{"formula": "Mg6Se5S", "sg": "C2/m", "case": "(131) surface", "xc": "r²SCAN", "ionisation energy [eV]": 5.60}
{"formula": "monoclinic Cu9O8(O2)", "sg": "P21/c", "xc": "r²SCAN+U+rVV10", "density ρ [g/cm³]": 6.26, "formation energy ΔEcp relative to the most competing phases [meV per atom]": 41}
{"formula": "HgRhO2", "sg": "R-3m", "xc": "PBEsol", "bulk modulus B [GPa]": 88}
{"formula": "Ti2Au2Zn", "sg": "I4/mmm", "case": "(001) surface, slab: large", "xc": "r²SCAN", "E_ads(H) from r2SCAN [eV]": -0.25, "ΔE_ads(OH) at the r²SCAN level [eV]": -0.42, "difference in adsorption energy (H minus OH) at the r2SCAN level [eV]": 0.17}
{"formula": "rhombohedral YPuN2", "sg": "R-3m", "xc": "r²SCAN", "remark": "the magnetic order is undecided", "magnetization M [μB/atom]": 0.04}
{"formula": "rhombohedral UN", "sg": "R-3m", "xc": "r²SCAN+rVV10", "formation energy per atom [eV atom⁻¹]": -1.55, "experiment": "UN (Fm-3m): formation enthalpy -294.6 kJ/mol (298 K)"}
{"formula": "Sc2WO6", "sg": "P42/mnm", "xc": "r²SCAN+U", "atomic volume [Å³ per atom]": 11.7}
{"formula": "triclinic MnReO5", "sg": "P-1", "xc": "r²SCAN", "shear modulus of elasticity [GPa]": 67, "Young's modulus [GPa]": 165}
{"formula": "trigonal NaSr4Ni6Zn2Si", "sg": "P-3m1", "xc": "r²SCAN+rVV10", "bulk modulus B [GPa]": 40}
{"formula": "NaLi3TiTeSe3", "sg": "P21", "xc": "HSE06", "theoretical Eg (direct) [eV]": 2.84, "theoretical band gap with SOC [eV]": 2.62}
{"formula": "tetragonal Hf4TaC4N", "sg": "I4/m", "xc": "r²SCAN", "atomic volume [Å³ per atom]": 12.0}
{"formula": "orthorhombic KCuHfSe3", "sg": "Cmcm", "xc": "the study of doping limits (r²SCAN, against HSE06's band edges)", "lowest Fermi level attainable by p-type doping, referenced to the VBM [eV]": -0.72, "n-type dopability limit below the conduction-band minimum (CBM) [eV]": 0.17}